{"compound": "(11-20) InGaP2 surface", "space_group": "P3m1, no. 156", "system": "thickness t = 8.0 Å", "method": "DFT (PBEsol)", "ionisation energy [eV]": 5.43}
{"compound": "(100) IrSbTe surface", "space_group": "Pca21, no. 29", "system": "thickness t = 12.8 Å", "method": "DFT (PBE)", "ionisation energy [eV]": 4.77}
{"compound": "2H-WTe2", "system": "two-dimensional (2D) nanosheet, thickness of 2 layers", "method": "rev-vdW-DF2", "ionisation energy [eV]": 4.83}
{"compound": "hexagonal Li3P", "space_group": "P63/mmc", "system": "(11-20) surface, 4.2 Å film", "method": "DFT (r2SCAN)", "ionisation energy [eV]": 3.19}